PBEsol gives amorphous Ru48Al12C40 (melt-quenched) (remark: some light atoms bonded to each other; a learned potential made the glass) a typical nearest-neighbour Al–Al separation of 2.94 angstrom, a typical Al-to-nearest-C distance of 2.22 angstrom, a typical Al-to-nearest-Ru distance of 2.49 angstrom, a typical nearest-neighbour C–C separation of 2.59 angstrom, a typical C-to-nearest-Ru distance of 1.99 angstrom and a typical nearest-neighbour Ru–Ru separation of 2.69 angstrom.